At the r2SCAN level, interstitial zinc atom at the Frank partial dislocation bounding an extrinsic stacking fault in elemental silicon (Si) (space group Fd3̄m, #227) (Burgers vector 1/3⟨111⟩, line along ⟨110⟩, fault plane (111), core structure: 5/7 ring, with every atom fourfold, one defect per 15.4 Å of line) (remark: not checked against measurements) shows a +2/+1 charge-state transition energy in the bulk crystal, away from the dislocation, referenced to the bulk valence band edge of 0.03 eV and a +1/0 charge-state transition energy in the bulk crystal, away from the dislocation, referenced to the bulk valence band edge of 0.40 eV.
At the HSE06 on r²SCAN geometries level, an H atom (of a hydroxyl; nearest O at 1.007 and 1.68 Å; its O has Ga at 1.87 Å (which has 4 O), In at 2.15 Å (4 O)) at an O vacancy holding two H (charge +2; as one H on metal and a hydroxyl; the missing O was bonded to 1 In, 1 Ga and 2 Zn; nearest metals In at 1.8 Å, Zn at 2.0 Å, Zn at 2.2 Å, Ga at 2.4 Å and Zn at 3.6 Å) in amorphous InGaZnO_x (In/Ga/Zn molar ratio 2/1/1) (remark: such values missed their lab check, which had only other elements; a learned potential made the glass) shows an electric quadrupole coupling constant C_Q of the ²H nucleus of 0.177 MHz and a η (EFG) of 0.13.
At the r²SCAN-D4/SMD//B3LYP-D4 level, the aqueous cleavage of the Si-N bond of Si(OH)3-NH2 (a cluster model of silicon nitride) by water (3 further explicit waters, in pure water, associative path) (remark: this method missed its lab check; ωB97M-V's Si-N barriers are far below those from measured etch rates) shows a Gibbs free energy of activation ΔG‡ at 25 °C for the greatest climb from the reactants or any previously reached minimum of 35.9 kJ mol⁻¹ and a log₁₀(k_TST/s⁻¹) per bond (pure H₂O, 25 °C) of 6.5.
According to harmonic transition-state theory on rev-vdW-DF2, Si₃H₈(ads) → SiH₃SiH₂(ads) + SiH₃(ads) on Mo₃Si(110) with Si termination (remark: this method missed its lab check on barriers; an earlier saddle may be higher; it probably has a faster way to split) has a log10 of the forward rate constant in s⁻¹ at 200 °C of 7.8, a log10 of the forward rate constant in s⁻¹ at 300 °C of 8.7, a log10 of the forward rate constant in s⁻¹ at 400 °C of 9.4 and a log10 of the reaction probability per incident gas molecule at 300 °C of 0.0.
According to ωB97M-V/SMD//B3LYP-D4, the transition state in the aqueous cleavage of the Si-H bond of Si(GeH3)(SiH3)(OH)-H (a cluster model of SiGe) by water (3 further explicit waters, in pure water, direct path with no adduct; at this point: Si-O forms, Si-H breaks and 3 H transfers) has a Si(central)–H(leaving) Wiberg index of 0.45, an IAO atomic charge at the Si centre of 0.97 e, an IAO charge q(H) of the leaving atom of -0.29 e and a Si-O Wiberg bond order (forming bond) of 0.67.
According to harmonic transition-state theory on RPBE//rev-vdW-DF2, the dissociation of adsorbed CHCHC to adsorbed CHCC and H on Sc/Si-terminated ScSi(010) (unit cell with c < a < b) has a log10 of the forward rate constant in s⁻¹ at 200 °C of -3.5, a log10 of the forward rate constant in s⁻¹ at 300 °C of -0.5 and a log10 of the forward rate constant in s⁻¹ at 400 °C of 1.6.
According to RPBE//rev-vdW-DF2, Al(CH₃)₂_ads + RhF₆_ads → Al(CH₃)₂F_ads + RhF₅_ads over Rh(111) (remark: the saddle is only one stage's, and another may be higher; a lower minimum lies just before the saddle; DFT didn't follow the whole path) has an activation energy relative to the separately adsorbed reactants of 0.47 eV.
According to HSE06, an O vacancy holding two H in amorphous Ga-Zn oxide (Ga:Zn = 1:5) (averaged across sites, E_F at the CBM, relative to half the O₂ and half the H₂ energies) (remark: a learned potential made the glass; not checked against measurements) has an E_f (q = +2) of 3.28 eV and an E_f (q = 0) of 3.34 eV.
According to harmonic transition-state theory on optB88-vdW//rev-vdW-DF2, the reaction between adsorbed Al(N(CH₃)₂)2 and adsorbed TiCl₄ yielding Al(N(CH₃)₂)2Cl and TiCl₃ adsorbates on aluminum-terminated Al₃Ti(110) (remark: the same calculation in rev-vdW-DF2 missed its lab check on barriers) has a base-10 logarithm of the per-site forward rate constant in s⁻¹ at 200 °C and unit coverages of 5.5, a base-10 logarithm of the per-site forward rate constant in s⁻¹ at 300 °C and unit coverages of 6.7, a base-10 logarithm of the per-site forward rate constant in s⁻¹ at 400 °C and unit coverages of 7.6 and a log10 k_b (s⁻¹ per site, unit coverages) at 300 °C of 7.1.
At the r²SCAN on r²SCAN+rVV10 geometries level, intact adsorbed Si2Cl6 on clean Mo(110) surface (coverage 0.89 × 10¹⁴ cm⁻²) (remark: at best metastable, as a reacted form is lower) shows a Φ (with adsorbate) of 3.73 eV.
At the DD-PBE0 on HSE06 geometries level, the point defect Coᵢ in monoclinic hafnium(IV) oxide (space group P2₁/c, #14) (charge +3, spin 1, about Ci symmetry, nucleus: Hf with 7 O at 2.01 to 2.30 Å, 4.72 Å from the atom with the most spin, mean of 2 alike) shows a local spin population from Voronoi analysis of 0.002 electrons.
At the r²SCAN+rVV10 level, AlMe3 adsorbed on dried amorphous SiO2, with strained, exposed Si and 1.4 free OH per nm² (coverage 0.69 per nm², intact) (remark: this method missed its lab check; partly dissociated, with a bond stretched by over 18%; one small patch, and a learned potential made the glass; counts from the monomer, though the vapour can be largely dimers; the surface is metastable, as it has a lower form; at best metastable, as a reacted form is lower in r2SCAN+rVV10) shows a binding energy to the surface (negative if bound) of -1.53 eV.
At the PBEsol level, Sb_3 on graphene (prior to any reaction with the substrate) (remark: the same calculation in r2SCAN+rVV10 missed its lab check) shows an energy of the heaped or upright form less the flat-lying form of 0.05 eV.
According to r2SCAN, vanadium in an interstitial position in zinc-blende Si₀.₅Ge₀.₅ (space group F4̄3m, #216) (chemically ordered alloy, total spin moment of 4 μ_B in the +1 charge state and 3 μ_B in the 0 charge state, with the 0 state in a metastable geometry) (remark: a lower electronic state was found; such energies were too low in their lab check) has a Franck-Condon photoionization energy for electron release from charge 0 of 0.08 eV and a classical (Franck-Condon) emission energy for radiative hole capture at charge 0 of 0.69 eV.
At the ωB97M-V//ωB97X-D3(BJ) level, gaseous OsS2⁺ (cation of: osmium disulfide) shows a ground-state multiplicity of 2.
According to r2SCAN, an O atom (bonded to 3 In and 1 Ga; 2.93 Å from the defect) at interstitial H (charge -1; as a hydroxyl; nearest metals In at 2.6 Å, Ga at 2.8 Å, Ga at 2.8 Å, In at 2.9 Å and Ga at 3.0 Å) in amorphous In-Ga oxide (In:Ga = 3:1) (remark: such values missed their lab check; a learned potential made the glass; it may ionize in a larger cell; metals trap two of the electrons, and in HSE06 such forms are almost never as stable as charge +1) has a ¹⁷O quadrupolar coupling constant C_Q of 2.22 MHz and a η (EFG) of 0.76.
At the r2SCAN level, an O atom (bonded to 3 In and 1 Ga; 3.42 Å from the defect) at an O vacancy (charge +2; the missing O was bonded to 2 In and 2 Zn; nearest metals Zn at 1.9 Å, In at 2.2 Å, In at 2.3 Å, Zn at 2.6 Å and Ga at 3.2 Å) in amorphous InGaZnO_x (In/Ga/Zn molar ratio 5/1/6) (remark: such values missed their lab check; a learned potential made the glass; the sign means little, as η is near 1) shows a ¹⁷O quadrupolar coupling constant C_Q of -1.69 MHz and a η (EFG) of 0.93.
According to r²SCAN+rVV10, AlMe2Cl adsorbed on amorphous Al2O3 with 7.2 OH per nm² (molecularly adsorbed at 0.90 per nm²) (remark: not checked against measurements; one small patch, and a learned potential made the glass; the surface is metastable, as it has a lower form; a bond of the surface opens) has an energy of adsorption from one-half of an isolated [(CH3)2AlCl]2 molecule of -1.53 eV.
At the rev-vdW-DF2 level, decomposition of adsorbed CH₃CH to adsorbed CH₃ and adsorbed CH on the W(110) surface (remark: not checked against measurements) shows a reaction energy at infinite separation of the adsorbed species of -1.00 eV.
At the LDA + Kubo-Greenwood on PBEsol geometries level, antisite disorder in Al3Zr (space group I4/mmm) (D023 structure, long-range order parameter 0.49, where 1 is ordered and 0 random, atoms at rest, averaged over directions) (remark: not checked against measurements; a cell changed shape, which a film might not allow) shows an electrical resistivity in the T → 0 limit of 128 μΩ cm.
According to r²SCAN+rVV10, wurtzite-type AlN with calcium substituted on 16.7% and tantalum on 8.33% of the cation sites (single-domain, fully relaxed Al₃₆Ca₈Ta₄N₄₈ supercell, one special quasi-random structure) (remark: not checked against measurements) has an elastic constant C11 of 289 GPa, an elastic constant C12 of 126 GPa, an elastic constant C13 of 113 GPa, an elastic constant C33 of 250 GPa and an elastic constant C44 of 83 GPa.
According to HSE06 on r²SCAN geometries, a Zn atom (with a share of the trapped electrons; neighbours O at 2.03, 2.03 and 2.30 Å; nearest metal Ga at 2.55 Å; 5.51 Å from the defect) at interstitial H (charge -1; as a hydroxyl; nearest metals Zn at 2.5 Å, Zn at 2.5 Å, Ga at 2.7 Å, In at 2.9 Å and Ga at 3.0 Å) in amorphous InGaZnO₄ (remark: such values missed their lab check; a learned potential made the glass; it may ionize in a larger cell; metals trap two of the electrons, and in HSE06 such forms are almost never as stable as charge +1; the sign means little, as η is near 1) has a zinc-67 quadrupolar coupling C_Q of -19.3 MHz and a η (EFG) of 0.87.
At the HSE06 on r²SCAN+rVV10 geometries level, ZrO₂ + 18.8 at.% Sc (cation basis), orthorhombic Pbca, antipolar, with 4.69% of O sites empty to balance the dopant charge (0 GPa, Zr₂₆Sc₆O₆₁ quasirandom supercell, single configuration) (remark: not checked against measurements) shows a calculated energy gap (counting any defect levels) of 5.3 eV.
At the ωB97X-D3(BJ) level, the reactant complex of the gas-phase ligand exchange MoOCl3 + AlH(CH3)2 → MoH(O)Cl2 + Al(CH3)2Cl (doublet) shows an α minus β electron population on the first reactant's atoms of 0.99.